HSE06 gives a neutral vacancy on the gold sublattice (site 6 of 7) in Au13Pt2 (P-1) (30-atom cell) a density of states within about 0.4 eV of the Fermi level of 0.247 states/eV per atom.
HSE06 predicts that a (101) film of Ta3B2 (about 9 Å thick, with Nb for the outermost Ta) has a work function of 3.78 eV.
PBEsol predicts that an iron atom occupying a zinc lattice site in InGaZnO4 (IGZO) (R3m) (1 in 4) has a substitution energy of 1.36 eV.
PET-OMat-S (machine-learned potential) gives a neutral vacancy on the selenium sublattice (site 2 of 3) in Pb7Se6Te (R-3m) (42-atom cell, from the pure elements) a formation energy of 2.02 eV.
WC gives the (100) surface of Ni4P2Sr (Cmmm) (9.7 Å film) a computed band gap of 0.00 eV.
HSE06 predicts that the (10-10) surface of CuIn3La3Pd2 (P-62m) (6.6 Å film) (remark: doubtful: it includes the strain energy of another functional's geometry) has a surface energy of 1.10 J/m2.
r2SCAN gives a neutral Fe interstitial in α-FeMoO4 (C2/m) (24-atom cell) (remark: doubtful) a density of states within about 0.4 eV of the Fermi level of 0.297 states/eV per atom, a spin polarisation near the Fermi level of -99.82 %, a net spin moment of the cell of 18 μB and a largest spin moment on one atom of 3.635 μB.
BEEF-vdW gives a sheet of NiSe (nickel selenide) (P-3m1) (1 layer) a density of states within about 0.2 eV of the Fermi level of 0.922 states/eV per atom.